First-principles data

| Crystal | Symmetry | System | Method | Isotropic ¹⁷O hyperfine coupling a [MHz] | Axial ¹⁷O hyperfine coupling b (A∥ = a + 2b) [MHz] | Quadrupole coupling eQVzz/h of ¹⁷O [MHz] | Field-gradient asymmetry η | Net spin on the atom (in its Voronoi cell) [electrons] |
|---|---|---|---|---|---|---|---|---|
| alpha-quartz SiO2 | P3221 | vanadium (V, which isn't a vacancy) on Si's site, charge -1, spin 1, about C2 symmetry, nucleus: O with 2 Si at 1.61 to 1.63 Å, 4.04 Å from the atom with the most spin, mean of 2 alike | HSE06 hybrid DFT | -0.37 | -0.21 | -5.18 | 0.27 | 0.001 |